Calculated properties

A Zn atom (neighbours O at 1.83 and 2.09 Å; H at 1.63 Å; nearest metal In at 2.76 Å; 1.63 Å from the defect) at an O vacancy holding one H (charge 0; as H on metal; the missing O was bonded to 2 In and 1 Zn; nearest metals Zn at 1.7 Å, In at 2.3 Å, In at 2.4 Å, Ga at 3.2 Å and Ga at 3.7 Å) in InGaZnO₄ (amorphous, low density, 4.75 g/cm³) was studied in HSE06 on r²SCAN geometries (remark: a learned potential made the glass; this form is never the stable one in HSE06), where its s-projected atomic spin population (PAW sphere) equals 0.001 electrons, its p-electron spin moment of the atom within its PAW sphere equals 0.022 electrons and its d-orbital spin population in the atom's PAW sphere equals 0.010 electrons.